[LDA] LaRhPdAu [Pmmm]: density of states within about 0.2 eV of the Fermi energy = 0.422 states/eV per atom, average electron speed at the Fermi level = 5.063 10⁵ m/s
[rVV10] Lu2PdAg [P4/mmm]: density of states within about 0.2 eV of the Fermi energy = 0.678 states/eV per atom, average electron speed at the Fermi level = 5.714 10⁵ m/s
[BEEF-vdW] CaZn2Sn [Fm-3m]: density of states within about 0.2 eV of the Fermi energy = 0.260 states/eV per atom
[r²SCAN] intermetallic TaW₄Ru [P3̄m1, no. 164]: density of states within about 0.2 eV of the Fermi energy = 0.703 states/eV per atom, direction-averaged Drude plasma frequency = 4.555 eV, intraband plasma energy for polarisation parallel to the basal plane = 4.169 eV, free-carrier plasma energy in the c direction = 5.242 eV, bulk resistivity × MFP, directional mean = 10.41 10⁻¹⁶ Ω m², product of resistivity and electron mean free path in the ab plane = 12.35 10⁻¹⁶ Ω m²